First-principles data

compound	case	theory	shortest lanthanum bond at the most stable domain-wall position [angstrom]	Bader charge of La at its most stable site at the domain wall [e]	shortest La bond length in the preferred domain [angstrom]	Bader partial charge of the lanthanum atom in its preferred domain [e]
lanthanum substituted on the hafnium site at the 180° domain wall on (010) in ferroelectric Pca2_1 Hf₀.₅Zr₀.₅O₂	with the tetragonal pattern kept and the polar layers in register, cations ordered in planes that alternate along c, at +1% biaxial strain across the polar axis, charge -1, defect at (0, 0, 0) of the non-polar parent's cell, one defect per 53 Å² of wall	r2SCAN+rVV10	2.25	2.15	2.24	2.15
La in place of Hf paired with a vacancy of O at the 180° domain wall on (100) in polar orthorhombic (Pca21) HfO2	with the tetragonal pattern reversed and the polar layers in register, charge +1, defect at (0, 0, 0) and (0.25, -0.25, 0.25) of the non-polar parent's cell, 3-fold O site, one defect per 51 Å² of wall	r2SCAN+rVV10	2.20	2.12	2.18	2.10